Computed values

compound & space group & system & theory & remark & result \\
\hline
Hf1 O8 Zr3 & No. 21 & substitutional Sc impurity at the Zr site (Sc$_\text{Zr}$) (site 1 of 2), substitution level 1/12 & DFT (PBEsol) & doubtful: the moment doesn't fit the electron count, so bands are partly filled on this k-mesh & total magnetic moment per cell 0.657 μ_B; maximum local spin moment 0.062 μ_B \\
N2 O1 Zr2 & No. 71 & substitutional vanadium impurity at the Zr site, +3% biaxial strain in the (100) plane (indexed on the ordered cell), 25% V doping & PBEsol+U & - & total magnetic moment per cell 1 μ_B; maximum local spin moment 1.012 μ_B \\
Fe1 Li1 O8 W2 & No. 15 & neutral vacancy on the W sublattice (V$_\text{W}$), supercell size: 48 atoms & r2SCAN meta-GGA & not the ground state & total magnetic moment per cell 14 μ_B; maximum local spin moment 3.173 μ_B \\
Cd1 Mg1 Te10 Zn8 & No. 1 & neutral vacancy on the Zn sublattice (V$_\text{Zn}$) (site 2 of 8), supercell size: 40 atoms & r²SCAN+D4 & doubtful: the moment doesn't fit the electron count, so bands are partly filled on this k-mesh & total magnetic moment per cell 1.344 μ_B; maximum local spin moment 0.159 μ_B \\
manganese monosulfide & No. 36 & substitutional Sb impurity at the S site (Sb$_\text{S}$), substitution level 1/16 & optPBE-vdW & doubtful & total magnetic moment per cell 0.303 μ_B; maximum local spin moment 3.816 μ_B \\
indium(II) sulfide & - & substitutional Ge impurity at the In site (Ge$_\text{In}$) in a sheet, substitution level 1/18 & HSE12s & doubtful & total magnetic moment per cell 1 μ_B \\
Ba4 Se1 Te3 & No. 47 & neutral vacancy on the Ba sublattice (V$_\text{Ba}$) (site 1 of 3), supercell size: 32 atoms & r2SCAN meta-GGA & doubtful: the moment doesn't fit the electron count, so bands are partly filled on this k-mesh & total magnetic moment per cell 1 μ_B; maximum local spin moment 0.281 μ_B \\
Br2 Cl2 W1 & No. 71 & neutral vacancy on the Br sublattice (V$_\text{Br}$) (site 1 of 2), supercell size: 30 atoms & SCAN+rVV10 & doubtful & total magnetic moment per cell 0.043 μ_B; maximum local spin moment 0.060 μ_B \\
15R-carborundum & No. 160 & substitutional Zn impurity at the Si site (Zn$_\text{Si}$) (site 3 of 5), substitution level 1/35 & DFT (PBEsol) & doubtful: the cell isn't fully relaxed & total magnetic moment per cell 0.769 μ_B; maximum local spin moment 0.079 μ_B \\
Rb2UO4 & I4/mmm & neutral Rb interstitial, 35-atom cell & r2SCAN meta-GGA & - & total magnetic moment per cell 1.001 μ_B; maximum local spin moment 0.239 μ_B \\
Al2 Ga3 In1 P6 & No. 5 & neutral native P interstitial (P$_\text{i}$), supercell size: 36 atoms & BEEF-vdW & - & total magnetic moment per cell 1 μ_B; maximum local spin moment 0.174 μ_B \\
S1 Se7 Zn8 & No. 160 & neutral vacancy on the Zn sublattice (V$_\text{Zn}$) (site 8 of 8), supercell size: 48 atoms & r2SCAN meta-GGA & doubtful: the moment doesn't fit the electron count, so bands are partly filled on this k-mesh & total magnetic moment per cell 0.881 μ_B; maximum local spin moment 0.131 μ_B \\
Li1 O1 Rb1 & No. 62 & substitutional As impurity at the O site (As$_\text{O}$), substitution level 1/8 & r2SCAN meta-GGA & - & total magnetic moment per cell 1 μ_B; maximum local spin moment 0.442 μ_B \\
Br5 Mo1 O1 Rb2 & No. 107 & substitutional vanadium impurity at the Mo site, substitution level 1/4 & r²SCAN+rVV10 & - & total magnetic moment per cell 3 μ_B; maximum local spin moment 0.476 μ_B \\
Cl2 H8 N4 Zn1 & No. 12 & substitutional S impurity at the Cl site (S$_\text{Cl}$), substitution level 1/6 & DFT (PBEsol) & - & total magnetic moment per cell 1 μ_B; maximum local spin moment 0.498 μ_B \\
B1 rubidium bromide & - & substitutional S impurity at the Br site (S$_\text{Br}$), substitution level 1/16 & DFT (PBEsol) & - & total magnetic moment per cell 1 μ_B; maximum local spin moment 0.792 μ_B \\
La2NiO4 & Cmce & Ba substituting for La, 25% Ba & r2SCAN meta-GGA & - & total magnetic moment per cell 3 μ_B; maximum local spin moment 1.475 μ_B \\
Br6 Cs1 In2 Y1 & No. 146 & substitutional S impurity at the Br site (S$_\text{Br}$) (site 1 of 2), substitution level 1/18 & WC & - & total magnetic moment per cell 0.998 μ_B; maximum local spin moment 0.342 μ_B \\
AuRhO2 & P63/mmc & neutral Au-on-Rh antisite, 32-atom cell & DFT (PBEsol) & doubtful & total magnetic moment per cell 0.500 μ_B; maximum local spin moment 0.174 μ_B \\
Mo1 S5 Te3 W3 & No. 8 & neutral Mo on the Te site (Mo$_\text{Te}$) (site 3 of 3), supercell size: 24 atoms & rVV10 & - & total magnetic moment per cell 2 μ_B; maximum local spin moment 1.440 μ_B \\
Sn2PtS3Se3 & P3m1 & P substituting for Se (site 1 of 3), 1 in 12 & DFT-LDA & doubtful: the moment doesn't fit the electron count, so bands are partly filled on this k-mesh & total magnetic moment per cell 0.834 μ_B; maximum local spin moment 0.118 μ_B \\
orthorhombic-II hafnium dioxide & - & substitutional Li impurity at the Hf site (Li$_\text{Hf}$), substitution level 1/8 & r2SCAN meta-GGA & - & total magnetic moment per cell 3 μ_B; maximum local spin moment 0.514 μ_B \\
Ga2 N8 Si3 Zn3 & No. 35 & neutral Zn on the Ga site (Zn$_\text{Ga}$) (next to 2 N), supercell size: 32 atoms & r2SCAN meta-GGA & doubtful & total magnetic moment per cell 0.333 μ_B; maximum local spin moment 0.134 μ_B \\
Ni5 Sc1 & No. 191 & substitutional Al impurity at the Ni site (Al$_\text{Ni}$) (6-fold site), dopant: Al, 10% & rMS-RPBEl & doubtful & total magnetic moment per cell 1.921 μ_B \\
wolframite indium orthotantalate & No. 13 & substitutional Nb impurity at the In site (Nb$_\text{In}$), substitution level 1/4 & HLE17 & - & total magnetic moment per cell 2.001 μ_B; maximum local spin moment 1.468 μ_B \\
fluorite plutonium(IV) oxide & - & substitutional P impurity at the O site (P$_\text{O}$), dopant: P, 3.12% & PBEsol+U & - & total magnetic moment per cell 63 μ_B; maximum local spin moment 3.672 μ_B \\
Cd4 S1 Se7 Zn4 & No. 6 & substitutional Tl impurity at the Cd site (Tl$_\text{Cd}$) (site 4 of 4), substitution level 1/8 & r2SCAN meta-GGA & doubtful & total magnetic moment per cell 0.333 μ_B; maximum local spin moment 0.067 μ_B \\
Au3 Mn1 Ti4 & No. 123 & substitutional Zr impurity at the Ti site (Zr$_\text{Ti}$) (13-fold site), dopant: Zr, 6.25% & r2SCAN meta-GGA & doubtful & total magnetic moment per cell 9.693 μ_B \\
kesterite Cu$_2$ZnGeTe$_4$ & - & substitutional vanadium impurity at the Cu site (site 2 of 2), substitution level 1/8 & r2SCAN meta-GGA & doubtful: the moment doesn't fit the electron count, so bands are partly filled on this k-mesh & total magnetic moment per cell 2.61 μ_B; maximum local spin moment 2.320 μ_B \\
Gd2 O4 Zn1 & No. 12 & substitutional Al impurity at the Zn site (Al$_\text{Zn}$), substitution level 1/4 & PBEsol+SOC & doubtful & total magnetic moment per cell 54.63 μ_B; maximum local spin moment 6.738 μ_B; largest magnitude of the atomic orbital moment μ$_L$ 0.021 μ_B \\
lanthanum monosilicate & No. 14 & substitutional Nb impurity at the Si site (Nb$_\text{Si}$), substitution level 1/4 & r²SCAN+rVV10 & - & total magnetic moment per cell 1 μ_B; maximum local spin moment 0.307 μ_B \\
F6 Mn1 Sn1 & No. 2 & substitutional Mg impurity at the Mn site (Mg$_\text{Mn}$), substitution level 1/4 & BEEF-vdW & - & total magnetic moment per cell 5 μ_B; maximum local spin moment 4.594 μ_B \\